Ni2TiSi2 in I4/mmm by r2SCAN => volume magnetization μ0M 0.066 T, spin polarisation at the Fermi level -15 %
InCo2Nb2Sb in I-42d by r2SCAN => in-plane electron effective mass m*ab 1.3 m₀, effective electron mass in the c direction 1.5 m₀